Calculated properties

Formula, Space group, Method, Result
La₂ZnAl, No. 123, r2SCAN, imaginary part of the interband dielectric function at 0.5 eV 33; imaginary part of the interband dielectric function at 0.75 eV 23; imaginary part of the interband dielectric function at 1 eV 32; imaginary part of the interband dielectric function at 1.25 eV 43; imaginary part of the interband dielectric function at 1.5 eV 34; imaginary part of the interband dielectric function at 2 eV 22
CuAg₂Zn₈, No. 12, r2SCAN, imaginary part of the interband dielectric function at 0.5 eV 69; imaginary part of the interband dielectric function at 0.75 eV 46; imaginary part of the interband dielectric function at 1 eV 35; imaginary part of the interband dielectric function at 1.25 eV 36; imaginary part of the interband dielectric function at 1.5 eV 32; imaginary part of the interband dielectric function at 2 eV 20
La₂Ir₅Ga₄, No. 69, r2SCAN, imaginary part of the interband dielectric function at 3 eV 11; imaginary part of the interband dielectric function at 5 eV 6.8
Ca₅AgIn₄, No. 123, r2SCAN, imaginary part of the interband dielectric function at 3 eV 7.9; imaginary part of the interband dielectric function at 5 eV 4.4
Mg₅Ag₄Al₄, No. 87, r2SCAN, imaginary part of the interband dielectric function at 3 eV 8.1; imaginary part of the interband dielectric function at 5 eV 1.5
YScPt₄In₂, No. 187, r2SCAN, imaginary part of the interband dielectric function at 0.5 eV 84; imaginary part of the interband dielectric function at 0.75 eV 43; imaginary part of the interband dielectric function at 1 eV 25; imaginary part of the interband dielectric function at 1.25 eV 18; imaginary part of the interband dielectric function at 1.5 eV 16; imaginary part of the interband dielectric function at 2 eV 12
Sc₂Au₂Sn, No. 127, r2SCAN, imaginary part of the interband dielectric function at 0.5 eV 25; imaginary part of the interband dielectric function at 0.75 eV 53; imaginary part of the interband dielectric function at 1 eV 47; imaginary part of the interband dielectric function at 1.25 eV 27; imaginary part of the interband dielectric function at 1.5 eV 24; imaginary part of the interband dielectric function at 2 eV 27
Ti₄RhGa₃, No. 123, r2SCAN, imaginary part of the interband dielectric function at 3 eV 14; imaginary part of the interband dielectric function at 5 eV 10
SrRu₂GeN, No. 63, r2SCAN, imaginary part of the interband dielectric function at 0.5 eV 56; imaginary part of the interband dielectric function at 0.75 eV 32; imaginary part of the interband dielectric function at 1 eV 25; imaginary part of the interband dielectric function at 1.25 eV 21; imaginary part of the interband dielectric function at 1.5 eV 22; imaginary part of the interband dielectric function at 2 eV 23
CsCd₄As₃, No. 166, r²SCAN+rVV10, imaginary part of the interband dielectric function at 0.5 eV 1.3; imaginary part of the interband dielectric function at 0.75 eV 1.6; imaginary part of the interband dielectric function at 1 eV 2.9; imaginary part of the interband dielectric function at 1.25 eV 4.4; imaginary part of the interband dielectric function at 1.5 eV 8.5; imaginary part of the interband dielectric function at 2 eV 7.4
Sc4NiRu2Sn, R-3m, r2SCAN, imaginary part of the interband dielectric function at 0.5 eV 68; imaginary part of the interband dielectric function at 0.75 eV 65; imaginary part of the interband dielectric function at 1 eV 43; imaginary part of the interband dielectric function at 1.25 eV 23; imaginary part of the interband dielectric function at 1.5 eV 15; imaginary part of the interband dielectric function at 2 eV 11
Y₄Ni₂GaGe₄, No. 12, r2SCAN, imaginary part of the interband dielectric function at 3 eV 14; imaginary part of the interband dielectric function at 5 eV 8.7